formula, symmetry, case, lab value, functional, result
rhombohedral sodium metaniobate, R3c, -, NaNbO3 (Pbcm): band gap = 3.48 eV, DD-RSH-CAM with spin-orbit coupling, theoretical band gap 5.34 eV
Mg2Cr2VO2(PO4)3, P1, -, -, r2SCAN+U, volume 10.0 Å³/atom
Mg6As3P, P42/nmc, -, -, r2SCAN+rVV10, shear modulus 26 GPa; Young's modulus 67 GPa
rhombohedral Rb₆BaSnNb₆O₂₁, R3, -, -, "r2SCAN, for one domain at 0 K", size of the longitudinal piezoelectric coefficient d along c 9.9 pC/N
AcCd2Ga2, I4/mmm, spin-orbit: if heavy, -, "the bands' velocities (r2SCAN, with PBEsol's spin-orbit correction)", plasma energy in r2SCAN 4.53 eV
Ba2PtIn2As3, P-6m2, (10-13) surface, -, r2SCAN+rVV10, surface energy 0.82 J/m2
hexagonal SrPtAg₄, P6̄m2, (101̄0) facet, -, PBEsol, surface energy 0.97 J/m2
SrCu4Zn2, Pnma, (110) surface, -, r²SCAN, surface energy 0.93 J/m2